DFT results

Task: estimate the rev-vdW-DF2 result for the band of the bend of OH bonded to Si (mixed with the Si-O stretch of OH bonded to Si; motion of the slab's own bonds; one mode per cell) at the reacting site after the step O-H* + Si2Cl6 → O-Si(SiCl3)Cl2* + HCl (SiCl3 = trichlorosilyl) on SiO2 (amorphous, surface OH: 4.1 nm⁻²) (1.5 nm² cell) (remark: such values missed their lab check in r2SCAN+rVV10; one small patch, and a learned potential made the glass; the product may have lower forms).
Answer: vibrational frequency in the harmonic approximation 882 cm^-1

Task: estimate the r²SCAN+rVV10 result for the band of the wag of SiH2 bonded to Si (mixed with the wag of H bonded to two Si; one mode per cell) at the reacting site after the step Si2H6(g) → Si2H5* + H* (at the two atoms of one dimer (bare Si and bare Ge)) on silicon (001) (clean, 2x1 reconstruction) (2.4 nm² cell) (remark: the product may have lower forms).
Answer: vibrational frequency in the harmonic approximation 808 cm^-1 and harmonic frequency with H replaced by D 595 cm^-1